Relaxed structures from a DFT study of interstitial O near the interface of amorphous Al2O3 on amorphous SiO2

They can include metastable forms and reference structures, such as a clean host or a free molecule. Learned potentials proposed many of the starting structures, and made any amorphous part.

A periodic cell (Al52O149Si35), relaxed in r2SCAN:
236
Lattice="11 0 0 0 11 0 0 0 24.3453" pbc="T T T"
Al 2.119 8.888 0.017
Al 5.391 1.043 0.085
Al 2.464 2.831 0.101
O 0.928 1.993 0.279
Si 7.047 7.441 0.293
O 3.955 8.897 0.289
O 3.017 6.074 0.353
O 4.088 2.165 0.468
Si 8.823 5.194 0.462
Al 5.932 4.822 0.61
O 2.191 10.576 0.688
Al 0.494 0.369 0.926
Al 10.497 2.879 0.876
O 7.588 4.381 1.188
O 5.985 6.55 1.197
Al 9.833 7.752 1.208
O 9.688 1.385 1.297
O 8.073 8.315 1.251
O 1.779 8.089 1.575
Al 3.711 10.199 1.579
O 5.143 0.218 1.688
O 9.489 6.051 1.71
O 2.524 3.49 1.783
Al 2.339 6.422 1.906
O 5.355 4.107 2.09
Al 4.12 2.915 2.164
O 10.826 3.559 2.464
Al 8.546 1.247 2.615
O 10.5 8.474 2.61
O 0.512 10.864 2.657
Al 7.43 9.068 2.848
O 7.537 10.816 2.788
O 1.148 5.558 2.893
Al 5.364 6.773 2.94
Al 1.219 9.204 2.886
O 7.086 2.268 2.958
Al 7.073 4.119 3.023
O 5.84 8.422 3
Al 10.234 5.15 3.082
Al 5.924 0.88 3.206
Al 1.47 3.707 3.192
O 3.603 6.529 3.217
O 3.02 9.883 3.157
O 4.371 1.971 3.628
O 8.668 4.403 3.78
O 6.255 5.577 3.945
Al 0.233 0.875 4.067
O 9.53 1.39 4.088
O 1.502 2.066 4.071
O 8.413 8.315 4.093
Al 10.212 7.924 4.33
O 2.748 4.084 4.403
O 10.221 6.187 4.511
O 0.981 8.509 4.508
O 5.526 10.739 4.505
Al 3.846 10.251 4.664
Al 2.985 5.768 4.773
Al 3.1 2.349 5.002
Al 9.146 5.073 5.519
O 0.227 10.827 5.533
O 2.986 0.516 5.576
Al 9.189 2.324 5.577
O 10.57 3.5 5.606
O 3.55 8.758 5.604
O 4.348 5.692 5.84
Al 6.159 5.885 5.782
Al 7.814 8.091 5.76
O 6.891 1.635 5.884
O 7.923 6.309 5.963
Al 1.876 8.308 5.972
Al 6.561 10.966 5.957
O 1.917 6.558 6.126
O 7.952 9.892 6.111
O 6.066 7.709 6.203
O 9.899 8.344 6.194
O 8.276 3.661 6.287
Al 9.664 10.324 6.51
Al 1.617 0.133 6.601
O 3.461 2.959 6.712
O 9.508 1.119 6.824
Al 4.727 8.565 6.901
Al 6.88 2.964 7.014
O 5.433 10.195 7
O 5.998 4.513 7.085
O 10.046 5.513 7.165
Al 10.784 3.929 7.29
Al 4.234 4.577 7.304
O 1.725 9.498 7.364
Al 10.089 7.199 7.565
O 1.243 1.387 7.75
O 1.445 4.236 7.737
Al 1.833 5.943 7.871
Al 2.455 2.817 8.312
O 3.518 5.979 8.336
O 9.927 10.231 8.274
Al 10.486 1.112 8.385
O 0.62 7.137 8.463
O 10.089 2.906 8.57
O 4.105 8.924 8.552
O 6.641 2.459 8.659
O 8.809 7.676 8.672
Al 5.612 10.111 8.744
O 7.266 10.859 8.929
O 4.119 3.74 9.013
Al 2.476 9.43 9.032
Al 8.484 9.539 9.224
O 7.864 4.636 9.366
O 6.229 7.343 9.426
O 6.662 8.763 9.42
O 4.905 0.492 9.534
Al 7.823 6.398 9.457
Al 5.954 3.818 9.601
Al 9.017 3.377 9.882
Al 6.607 1.179 10.023
O 1.808 2.738 9.987
O 2.437 10.896 9.972
O 10.87 0.824 10.208
Al 3.682 5.313 10.16
O 1.715 5.493 10.173
Al 0.762 6.985 10.265
O 1.977 8.288 10.345
O 8.465 1.704 10.493
O 5.546 5.287 10.452
O 8.956 10.053 10.833
Al 1.586 1.226 10.866
O 6.045 2.703 11.031
Al 4.117 10.969 11.032
Si 9.498 0.518 11.09
O 10.136 4.077 11.093
O 4.028 6.905 11.145
O 7.85 6.733 11.184
O 10.37 7.364 11.167
Al 1.377 3.99 11.293
Al 5.879 6.882 11.266
O 5.937 0.177 11.642
Si 3.039 8.084 11.643
O 3.261 4.179 11.68
O 3.831 9.429 11.808
O 3.121 1.062 12.022
Si 9.12 7.148 12.154
O 0.898 2.258 12.285
O 7.858 4.043 12.261
Si 6.551 3.158 12.526
O 9.803 0.8 12.643
Si 9.428 4.372 12.569
O 0.959 5.023 12.674
O 6.061 7.813 12.731
O 2.081 7.486 12.794
O 9.427 5.874 13.105
O 8.636 8.309 13.148
Si 6.203 0.38 13.233
Si 3.779 4.114 13.231
O 5.409 4.064 13.24
O 6.948 1.829 13.368
Si 10.7 1.949 13.368
Si 3.341 1.189 13.646
Si 1.74 6.076 13.582
O 9.903 3.31 13.663
Si 7.115 8.516 13.722
O 6.963 10.134 13.883
O 4.781 0.564 13.984
O 3.255 2.767 13.991
O 3.176 5.401 14.024
O 2.289 0.279 14.453
O 0.046 1.416 14.835
O 0.788 6.505 14.793
O 6.991 7.871 15.203
Si 1.158 0.531 15.58
O 0.545 10.168 16.143
Si 0.047 6.511 16.206
O 9.88 5.396 16.399
O 10.349 7.947 16.486
O 1.789 1.337 16.8
Si 6.897 7.874 16.808
O 1.197 6.257 17.297
O 5.45 7.319 17.282
Si 10.78 9.291 17.263
O 7.171 9.43 17.293
O 7.851 6.72 17.428
O 8.176 1.218 17.542
O 1.736 3.714 17.739
Si 8.884 5.515 17.686
O 8.213 4.025 17.908
O 9.552 10.076 17.931
O 3.226 8.292 17.959
Si 8.044 10.619 18.019
Si 1.883 2.174 18.151
Si 1.916 5.22 18.279
O 3.478 5.658 18.278
Si 4.263 7.093 18.324
Si 8.044 2.532 18.547
O 0.713 8.917 18.517
O 3.334 1.922 18.826
O 9.772 6.055 18.942
Si 2.217 8.928 19.044
O 6.574 2.285 19.222
O 0.796 1.624 19.25
O 2.643 10.439 19.336
O 7.395 10.779 19.512
O 1.154 5.246 19.719
O 9.114 2.425 19.787
Si 3.387 0.731 19.924
O 4.743 7.215 19.886
Si 6.402 0.925 20.113
O 4.906 0.354 20.168
Si 10.69 5.732 20.239
O 2.339 8.011 20.369
Si 0.877 1.351 20.869
O 9.764 4.684 21.035
Si 3.683 7.476 21.1
O 2.477 1.214 21.208
Si 9.627 3.114 21.176
O 10.96 6.842 21.348
O 0.114 0.059 21.465
O 6.692 1.268 21.637
O 0.109 2.581 21.57
O 3.396 6.199 22.02
O 4.287 8.674 22.003
O 9.86 8.95 22.149
O 8.589 2.837 22.38
Si 10.959 7.832 22.597
Si 10.141 10.454 22.627
O 8.77 0.267 22.797
Si 7.762 1.517 22.795
O 1.453 8.394 22.89
O 2.53 3.983 23.2
Si 4.949 9.217 23.337
O 5.089 10.788 23.312
Si 3.476 5.275 23.351
O 5.034 4.812 23.532
O 6.337 8.414 23.611
O 7.94 6.269 23.919
O 10.46 7.278 24.037
O 10.786 10.309 24.108
O 6.952 1.728 24.174
O 9.896 4.181 24.253

A periodic cell (Al52O149Si35, charge -2), relaxed in r2SCAN:
236
Lattice="11 0 0 0 11 0 0 0 24.3453" pbc="T T T"
Al 2.355 8.876 0.089
Al 2.582 2.783 0.173
Al 5.468 0.924 0.252
O 1.013 1.997 0.32
Si 7.153 7.355 0.311
O 3.139 6.022 0.41
O 4.178 8.807 0.398
O 4.162 2.052 0.547
Si 8.913 5.143 0.5
O 2.262 10.516 0.576
Al 6.013 4.829 0.717
Al 0.74 0.3 0.835
Al 10.586 2.88 0.921
O 7.688 4.329 1.226
Al 9.93 7.752 1.205
O 8.184 8.345 1.168
O 9.603 1.53 1.297
O 6.185 6.516 1.319
O 1.912 8.029 1.595
O 9.615 6.047 1.711
O 2.65 3.449 1.846
O 5.335 0.175 1.875
Al 2.554 6.427 1.986
Al 4.504 9.621 2.024
O 5.444 3.982 2.105
Al 4.221 2.794 2.236
O 0.003 3.652 2.463
Al 8.559 1.303 2.633
O 10.602 8.508 2.577
O 5.855 8.59 2.636
O 0.659 10.887 2.603
Al 7.562 9.13 2.71
Al 1.373 9.212 2.844
O 7.658 10.829 2.933
O 7.121 2.254 3.138
Al 7.094 4.078 3.09
Al 10.275 5.138 3.118
O 1.431 5.599 3.119
O 3.19 9.718 3.207
Al 1.617 3.722 3.254
O 3.773 6.623 3.302
Al 5.535 6.935 3.434
Al 5.986 0.876 3.537
O 8.738 4.402 3.741
O 4.429 1.917 3.755
O 8.453 8.224 3.914
Al 0.307 0.861 4.011
O 9.639 1.439 4.03
O 6.278 5.398 4.047
O 1.548 2.082 4.13
Al 10.291 7.927 4.298
O 2.908 4.058 4.468
O 10.251 6.185 4.513
O 1.046 8.534 4.465
O 5.477 10.498 4.581
Al 2.897 5.805 4.737
Al 3.806 10.059 4.839
Al 3.138 2.297 5.058
O 5.932 7.646 5.113
Al 9.27 2.305 5.517
Al 9.091 5.039 5.486
Al 7.649 8.037 5.474
O 0.209 10.837 5.483
O 2.981 0.431 5.636
O 10.533 3.535 5.633
O 3.46 8.593 5.756
O 6.553 1.353 5.862
Al 6.139 5.846 5.92
O 4.228 5.899 5.938
O 7.935 6.353 5.939
Al 1.745 8.265 6.028
O 7.967 9.76 5.982
O 8.114 3.502 6.078
O 1.738 6.503 6.106
O 10.031 8.35 6.14
Al 6.451 10.654 6.105
Al 9.655 10.243 6.432
Al 1.553 0.116 6.608
O 9.402 1.058 6.743
O 3.325 2.925 6.754
O 5.799 4.252 6.824
Al 6.728 2.766 6.858
Al 4.686 7.908 6.955
O 5.596 9.505 7.066
O 9.88 5.459 7.172
Al 10.667 3.923 7.326
Al 4.114 4.587 7.266
O 1.562 9.501 7.37
Al 9.819 7.171 7.51
O 5.996 6.785 7.576
O 1.126 1.389 7.726
O 1.308 4.217 7.769
Al 1.633 5.936 7.83
O 9.893 10.241 8.221
Al 10.371 1.098 8.33
Al 2.336 2.814 8.294
O 3.308 5.975 8.3
O 0.394 7.116 8.413
O 6.472 2.328 8.538
O 9.911 2.868 8.514
O 3.87 8.69 8.519
O 8.506 7.772 8.554
Al 5.505 9.588 8.852
O 7.125 10.534 8.911
O 4.042 3.784 8.979
Al 2.347 9.371 8.992
Al 7.012 6.631 9.117
O 7.615 4.603 9.199
Al 8.535 9.503 9.17
O 4.812 0.168 9.405
Al 5.907 3.85 9.458
Al 6.44 1.016 9.826
Al 8.796 3.41 9.788
O 6.108 8.196 9.823
O 2.302 10.861 9.931
O 1.719 2.724 9.97
Al 3.604 5.377 10.059
O 1.551 5.51 10.149
O 5.492 5.537 10.108
O 10.749 0.85 10.168
Al 0.56 6.976 10.191
O 8.293 1.637 10.35
O 1.78 8.272 10.34
Al 1.465 1.204 10.823
O 8.914 10.032 10.792
O 5.871 2.709 10.892
Al 3.976 10.896 10.94
Si 9.361 0.534 11.015
O 10.032 4.029 10.982
O 7.589 6.697 11.006
O 10.149 7.359 11.041
Al 1.274 4.013 11.217
O 3.875 6.885 11.169
Al 5.735 7.139 11.23
O 5.781 0.163 11.567
O 3.179 4.221 11.588
Si 2.852 8.057 11.617
O 3.654 9.398 11.795
O 3.026 1.04 11.946
Si 8.853 7.099 11.951
O 7.775 3.935 12.062
O 0.794 2.212 12.268
Si 6.42 3.137 12.366
Si 9.31 4.345 12.438
O 9.614 0.85 12.574
O 0.844 4.977 12.652
O 1.911 7.476 12.795
O 5.88 7.798 12.849
O 9.227 5.851 12.939
O 8.463 8.258 13.015
Si 6.073 0.369 13.148
Si 3.711 4.141 13.125
O 5.342 4.113 13.105
O 6.782 1.836 13.268
Si 10.558 1.949 13.307
Si 1.627 6.042 13.544
Si 3.248 1.194 13.561
O 9.787 3.331 13.59
Si 7.015 8.526 13.708
O 6.877 10.157 13.816
O 4.66 0.522 13.932
O 3.219 2.778 13.887
O 3.083 5.392 13.959
O 2.173 0.341 14.41
O 10.871 1.377 14.779
O 0.713 6.438 14.802
O 7.007 7.969 15.244
Si 1.047 0.592 15.536
Si 0.046 6.536 16.239
O 0.527 10.229 16.2
O 9.884 5.431 16.491
O 10.37 7.987 16.513
O 1.657 1.476 16.715
Si 6.907 7.951 16.843
O 1.224 6.319 17.314
O 5.466 7.383 17.332
Si 10.788 9.325 17.313
O 7.174 9.503 17.355
O 7.865 6.799 17.47
O 8.221 1.276 17.606
O 1.81 3.785 17.732
Si 8.885 5.591 17.766
O 8.211 4.101 17.985
O 3.257 8.362 18.025
O 9.558 10.097 18.001
Si 1.869 2.229 18.099
Si 8.061 10.68 18.088
Si 1.928 5.279 18.307
O 3.487 5.734 18.345
Si 4.29 7.159 18.39
Si 8.053 2.597 18.604
O 0.729 8.929 18.557
O 3.328 1.874 18.709
O 9.765 6.149 19.019
Si 2.224 8.946 19.117
O 0.793 1.718 19.222
O 6.562 2.346 19.224
O 2.61 10.459 19.437
O 7.4 10.86 19.573
O 1.121 5.246 19.719
Si 3.38 0.781 19.907
O 9.101 2.489 19.856
O 4.783 7.268 19.946
O 4.901 0.418 20.165
Si 6.392 1.011 20.156
Si 10.692 5.775 20.305
O 2.375 8.003 20.42
Si 0.889 1.476 20.851
O 9.711 4.755 21.083
O 2.494 1.356 21.16
Si 9.628 3.178 21.246
Si 3.72 7.483 21.179
O 0.106 0.203 21.44
O 0.075 6.842 21.412
O 0.159 2.728 21.546
O 6.643 1.43 21.664
O 3.481 6.173 22.068
O 4.307 8.684 22.09
O 10.047 9.001 22.081
O 8.651 2.807 22.466
O 8.681 0.202 22.623
Si 0.107 7.89 22.63
Si 10.143 10.523 22.584
Si 7.752 1.504 22.829
O 1.606 8.392 22.968
O 2.694 3.926 23.255
Si 3.608 5.241 23.409
Si 5.098 9.141 23.397
O 5.336 10.693 23.405
O 6.437 8.244 23.547
O 5.177 4.838 23.585
O 8.077 6.217 23.929
O 10.545 7.343 24.03
O 10.7 10.476 24.081
O 6.996 1.666 24.233
O 10.023 4.185 24.27

A periodic cell (Al52O149Si35, charge -1, net moment 1 μB), relaxed in r2SCAN:
236
Lattice="11 0 0 0 11 0 0 0 24.3453" pbc="T T T"
Al 2.252 8.756 0.141
Al 5.486 0.915 0.202
Al 2.581 2.749 0.18
O 1.029 1.95 0.342
Si 7.137 7.348 0.309
O 3.233 5.982 0.426
O 4.083 8.909 0.366
Si 8.902 5.132 0.479
O 4.156 2.005 0.565
Al 6.018 4.814 0.714
Al 0.4 0.332 0.942
Al 10.657 2.916 0.928
O 1.8 10.229 0.906
O 8.198 8.332 1.128
O 7.695 4.308 1.227
Al 9.942 7.731 1.158
O 9.743 1.499 1.363
O 6.206 6.495 1.351
O 1.944 7.888 1.649
O 9.598 6.038 1.697
O 5.389 0.124 1.805
O 2.651 3.437 1.853
Al 2.665 6.366 2.017
Al 4.553 9.581 2.009
O 5.452 3.971 2.112
Al 4.221 2.789 2.24
O 0.054 3.712 2.469
O 10.62 8.54 2.488
O 5.914 8.584 2.629
Al 8.622 1.298 2.671
Al 7.626 9.128 2.671
Al 1.401 9.341 2.659
O 0.5 10.968 2.741
O 7.709 10.826 2.896
O 7.149 2.233 3.108
Al 7.096 4.056 3.086
Al 10.205 5.12 3.109
O 1.604 5.587 3.237
O 3.238 9.776 3.159
Al 1.674 3.745 3.301
O 3.889 6.63 3.307
Al 6.012 0.84 3.41
Al 5.626 6.928 3.415
O 4.456 1.86 3.719
O 8.732 4.373 3.767
O 8.506 8.221 3.879
Al 0.302 0.934 4.132
O 9.618 1.481 4.112
O 6.323 5.389 4.067
O 1.562 2.145 4.22
Al 10.371 7.952 4.221
O 1.079 8.621 4.389
O 3.071 4.035 4.462
O 10.284 6.195 4.471
O 5.53 10.528 4.54
Al 2.968 5.798 4.697
Al 3.839 10.125 4.782
Al 3.203 2.305 5.079
O 6.014 7.665 5.144
Al 9.143 5.041 5.505
Al 7.777 8.045 5.468
Al 9.231 2.325 5.593
O 0.238 10.875 5.574
O 3.027 0.456 5.65
O 10.513 3.552 5.673
O 3.536 8.644 5.699
Al 6.213 5.813 5.922
O 7.986 6.351 5.94
Al 1.822 8.303 5.928
O 6.595 1.374 5.956
O 4.284 5.968 5.959
O 8.008 9.786 5.966
Al 6.494 10.677 6.049
O 8.111 3.55 6.144
O 1.794 6.545 6.064
O 10.017 8.349 6.11
Al 9.689 10.263 6.442
Al 1.617 0.126 6.649
Al 4.847 7.895 6.746
O 9.4 1.069 6.803
O 3.356 2.95 6.78
Al 6.738 2.788 6.925
O 5.804 4.266 6.859
O 5.624 9.55 7.036
O 9.917 5.49 7.191
Al 4.127 4.627 7.29
Al 10.687 3.947 7.36
O 1.665 9.481 7.358
Al 9.85 7.203 7.512
O 6.057 6.79 7.592
O 1.162 1.404 7.752
O 1.333 4.25 7.764
Al 1.653 5.978 7.768
O 9.954 10.232 8.229
Al 10.41 1.114 8.347
Al 2.352 2.839 8.304
O 3.302 5.983 8.326
O 0.425 7.137 8.412
O 9.923 2.885 8.534
O 6.532 2.362 8.617
O 8.51 7.79 8.558
O 3.947 8.712 8.556
Al 5.509 9.696 8.791
O 4.053 3.801 9.01
Al 2.355 9.353 9.018
O 7.143 10.49 9.002
Al 7.067 6.52 9.091
O 7.607 4.65 9.224
Al 8.614 9.517 9.184
O 4.827 0.232 9.411
Al 5.875 3.846 9.521
Al 8.777 3.403 9.782
O 5.881 8.217 9.837
Al 6.46 1.031 9.904
O 2.314 10.858 9.926
O 1.73 2.741 9.973
Al 3.55 5.367 10.088
O 10.765 0.87 10.182
O 1.552 5.498 10.189
O 5.484 5.541 10.161
Al 0.57 6.96 10.19
O 1.79 8.26 10.35
O 8.3 1.638 10.397
Al 1.481 1.221 10.824
O 8.971 10.042 10.812
O 5.85 2.708 10.945
O 7.544 6.873 10.921
Al 3.979 10.902 10.945
O 9.965 4.053 10.977
O 10.134 7.39 10.992
Si 9.392 0.55 11.053
O 3.839 6.865 11.21
Al 1.277 4.002 11.26
Al 5.673 7.069 11.277
O 5.779 0.161 11.585
O 3.164 4.208 11.626
Si 2.837 8.062 11.652
O 3.659 9.397 11.794
O 3.013 1.042 11.945
Si 8.841 7.177 11.914
O 7.707 3.98 12.105
O 0.793 2.281 12.256
Si 6.386 3.138 12.427
Si 9.258 4.378 12.429
O 9.661 0.872 12.605
O 0.803 5.011 12.652
O 1.89 7.497 12.823
O 9.156 5.902 12.872
O 5.881 7.751 12.87
O 8.44 8.31 12.988
Si 6.047 0.365 13.178
Si 3.668 4.128 13.175
O 5.298 4.096 13.167
O 6.77 1.825 13.302
Si 10.572 2.015 13.325
Si 3.207 1.178 13.57
O 9.757 3.378 13.579
Si 1.588 6.057 13.565
Si 7.001 8.514 13.731
O 6.827 10.139 13.841
O 4.626 0.523 13.938
O 3.163 2.759 13.913
O 3.034 5.387 13.988
O 2.114 0.298 14.362
O 10.912 1.491 14.804
O 0.662 6.462 14.803
O 7.03 7.95 15.254
Si 1.034 0.595 15.532
Si 0.007 6.542 16.249
O 0.422 10.268 16.182
O 9.841 5.437 16.473
O 10.339 7.993 16.522
O 1.758 1.409 16.696
Si 6.892 7.938 16.858
O 1.189 6.295 17.31
O 5.446 7.347 17.301
Si 10.746 9.336 17.318
O 7.136 9.492 17.369
O 7.849 6.8 17.503
O 8.197 1.258 17.595
O 1.764 3.748 17.68
Si 8.859 5.574 17.763
O 8.181 4.087 17.954
O 3.225 8.293 17.985
O 9.516 10.075 18.041
Si 1.873 2.2 18.075
Si 8.024 10.672 18.104
Si 1.905 5.235 18.275
O 3.468 5.675 18.299
Si 4.266 7.102 18.354
O 0.72 8.939 18.533
Si 8.021 2.588 18.579
O 3.316 1.899 18.747
O 9.758 6.099 19.015
Si 2.22 8.919 19.078
O 0.772 1.663 19.16
O 6.521 2.349 19.178
O 2.648 10.43 19.348
O 7.362 10.879 19.584
O 1.119 5.196 19.7
O 9.064 2.492 19.838
Si 3.359 0.752 19.895
O 4.756 7.21 19.913
Si 6.352 1.04 20.144
O 4.878 0.415 20.188
Si 10.696 5.736 20.293
O 2.366 7.993 20.398
Si 0.839 1.413 20.787
O 2.429 1.251 21.146
O 9.722 4.733 21.106
Si 3.707 7.45 21.15
Si 9.634 3.15 21.224
O 10.988 0.165 21.329
O 0.096 6.822 21.377
O 0.167 2.693 21.488
O 6.587 1.544 21.636
O 3.481 6.155 22.072
O 4.301 8.656 22.051
O 10.004 8.954 22.055
O 8.543 0.121 22.468
O 8.708 2.737 22.472
Si 10.036 10.5 22.488
Si 0.093 7.872 22.589
Si 7.727 1.482 22.767
O 1.581 8.404 22.95
O 2.716 3.899 23.271
O 5.294 10.71 23.337
Si 3.645 5.208 23.399
Si 5.042 9.158 23.361
O 5.217 4.801 23.564
O 6.362 8.246 23.599
O 8.047 6.2 23.918
O 10.552 7.297 23.991
O 10.547 10.569 23.991
O 7.031 1.625 24.21
O 10.022 4.172 24.271

A periodic cell (Al52O149Si35, net moment 2 μB), relaxed in r2SCAN:
236
Lattice="11 0 0 0 11 0 0 0 24.3453" pbc="T T T"
Al 2.311 8.73 0.086
Al 2.603 2.804 0.17
Al 5.531 0.949 0.278
O 1.035 2.024 0.327
O 1.849 10.434 0.333
O 3.139 6.167 0.385
Si 7.115 7.365 0.372
Si 8.909 5.17 0.51
O 4.083 9 0.452
O 4.159 2.02 0.561
Al 6.036 4.824 0.742
Al 0.429 0.43 0.923
Al 10.635 2.947 0.903
O 7.713 4.323 1.243
Al 9.919 7.765 1.217
O 8.177 8.355 1.185
O 9.796 1.443 1.324
O 6.192 6.498 1.417
O 1.891 8.032 1.646
O 9.625 6.064 1.72
O 2.681 3.484 1.847
O 5.391 0.216 1.911
Al 2.568 6.432 2.006
O 5.479 3.952 2.119
Al 4.582 9.658 2.098
Al 4.235 2.789 2.242
O 0.015 3.661 2.463
Al 8.619 1.283 2.63
O 10.585 8.542 2.59
O 0.692 10.903 2.631
O 5.885 8.587 2.661
Al 7.594 9.129 2.737
Al 1.346 9.214 2.873
O 7.732 10.82 2.943
O 7.194 2.254 3.123
Al 7.136 4.077 3.099
Al 10.313 5.162 3.121
O 1.421 5.606 3.104
O 3.176 9.775 3.169
Al 1.639 3.742 3.255
O 3.791 6.624 3.319
Al 5.569 6.907 3.415
Al 6.018 0.938 3.598
O 8.774 4.418 3.741
O 4.448 1.943 3.778
O 8.459 8.187 3.924
O 9.684 1.452 4.029
Al 0.348 0.874 4.054
O 1.573 2.107 4.134
O 6.293 5.378 4.068
Al 10.294 7.922 4.314
O 2.922 4.085 4.482
O 10.285 6.186 4.534
O 1.046 8.535 4.492
O 5.466 10.487 4.532
Al 2.932 5.82 4.771
Al 3.787 10.093 4.818
Al 3.15 2.323 5.072
O 5.961 7.642 5.151
Al 9.282 2.308 5.516
Al 9.129 5.025 5.488
Al 7.708 8.017 5.504
O 0.226 10.832 5.509
O 2.981 0.443 5.642
O 10.533 3.543 5.648
O 3.488 8.604 5.72
O 6.532 1.35 5.775
Al 6.189 5.794 5.921
O 7.958 6.323 5.944
O 4.271 5.939 5.967
Al 1.788 8.254 6.039
O 7.964 9.767 5.968
Al 6.449 10.643 6.037
O 8.102 3.49 6.051
O 1.775 6.5 6.13
O 9.981 8.342 6.143
Al 9.652 10.251 6.427
Al 1.573 0.104 6.637
O 9.388 1.056 6.739
Al 6.728 2.739 6.834
O 3.339 2.931 6.761
O 5.799 4.23 6.834
Al 4.8 7.868 6.792
O 5.581 9.535 7.031
O 9.882 5.452 7.198
Al 10.676 3.92 7.344
Al 4.118 4.592 7.286
O 1.626 9.48 7.386
Al 9.821 7.164 7.527
O 6.041 6.769 7.59
O 1.125 1.388 7.725
O 1.321 4.208 7.757
Al 1.638 5.926 7.871
O 9.914 10.239 8.209
Al 10.376 1.101 8.333
Al 2.336 2.803 8.292
O 3.318 5.953 8.325
O 0.398 7.13 8.413
O 6.511 2.298 8.523
O 9.895 2.86 8.509
O 3.924 8.676 8.541
O 8.484 7.766 8.556
Al 5.485 9.671 8.791
O 4.053 3.761 8.985
Al 2.352 9.349 9.032
O 7.122 10.461 8.975
Al 7.045 6.479 9.093
O 7.602 4.609 9.189
Al 8.593 9.495 9.175
O 4.808 0.21 9.39
Al 5.882 3.805 9.447
Al 8.78 3.388 9.787
O 5.867 8.192 9.832
Al 6.45 1.011 9.865
O 2.307 10.855 9.922
O 1.714 2.721 9.956
Al 3.572 5.335 10.077
O 1.529 5.491 10.112
O 5.491 5.512 10.129
O 10.757 0.851 10.166
Al 0.55 6.962 10.197
O 1.784 8.246 10.349
O 8.295 1.613 10.353
Al 1.469 1.209 10.824
O 8.953 10.023 10.797
O 5.866 2.676 10.873
O 7.528 6.845 10.915
Al 3.977 10.899 10.939
Si 9.381 0.531 11.033
O 10.012 4.042 10.951
O 10.113 7.38 10.991
Al 1.24 3.997 11.219
O 3.836 6.839 11.196
Al 5.666 7.042 11.277
O 5.777 0.15 11.559
O 3.147 4.202 11.581
Si 2.843 8.046 11.643
O 3.669 9.379 11.761
O 3.009 1.032 11.938
Si 8.822 7.159 11.913
O 7.749 3.925 11.999
O 0.785 2.266 12.247
Si 6.403 3.123 12.354
Si 9.279 4.359 12.4
O 9.641 0.865 12.583
O 0.801 5.033 12.604
O 1.895 7.497 12.82
O 9.132 5.874 12.858
O 5.868 7.745 12.858
O 8.427 8.289 12.986
Si 6.053 0.36 13.15
Si 3.684 4.128 13.122
O 5.319 4.109 13.066
O 6.77 1.827 13.254
Si 10.563 1.994 13.311
Si 1.597 6.049 13.547
Si 3.223 1.182 13.56
O 9.758 3.366 13.56
Si 6.986 8.509 13.722
O 6.834 10.136 13.814
O 4.638 0.515 13.917
O 3.202 2.767 13.881
O 3.05 5.381 13.94
O 2.133 0.323 14.374
O 10.898 1.465 14.788
O 0.68 6.423 14.8
O 7.002 7.949 15.244
Si 1.039 0.608 15.532
O 0.459 10.264 16.177
Si 0.039 6.532 16.252
O 9.881 5.422 16.496
O 10.37 7.987 16.512
O 1.725 1.452 16.697
Si 6.898 7.937 16.849
O 1.232 6.316 17.31
O 5.457 7.377 17.336
Si 10.769 9.335 17.304
O 7.159 9.49 17.352
O 7.852 6.779 17.463
O 8.193 1.257 17.599
O 1.878 3.788 17.689
Si 8.874 5.576 17.765
O 8.22 4.08 17.999
O 3.254 8.379 18.021
O 9.539 10.082 18.016
Si 1.928 2.235 18.067
Si 8.044 10.664 18.088
Si 1.941 5.274 18.298
O 3.485 5.76 18.397
Si 4.287 7.184 18.404
O 0.73 8.96 18.537
Si 8.049 2.573 18.602
O 3.374 1.872 18.703
O 9.754 6.154 19.011
Si 2.218 8.966 19.105
O 0.831 1.749 19.185
O 6.566 2.338 19.249
O 2.615 10.471 19.448
O 7.398 10.843 19.584
O 1.099 5.194 19.692
Si 3.403 0.785 19.905
O 9.105 2.424 19.852
O 4.782 7.345 19.962
O 4.911 0.41 20.211
Si 6.401 0.998 20.169
Si 10.673 5.723 20.277
O 2.351 8.022 20.419
Si 0.92 1.501 20.803
O 9.667 4.712 21.04
O 2.511 1.374 21.154
Si 9.641 3.138 21.219
Si 3.703 7.525 21.179
O 0.118 0.214 21.367
O 0.059 6.744 21.431
O 0.184 2.732 21.525
O 6.674 1.412 21.684
O 10.108 8.972 22
O 3.509 6.197 22.058
O 4.24 8.72 22.147
O 8.726 2.741 22.484
Si 10.168 10.496 22.462
O 8.701 0.134 22.632
Si 0.097 7.824 22.6
Si 7.792 1.467 22.826
O 1.605 8.272 22.954
O 2.689 3.996 23.306
Si 3.613 5.306 23.416
Si 5.047 9.202 23.427
O 5.368 10.735 23.421
O 5.169 4.878 23.638
O 6.326 8.239 23.655
O 8.024 6.23 23.968
O 10.495 7.379 24.025
O 10.701 10.472 24.011
O 7.09 1.636 24.267
O 10.012 4.213 24.263
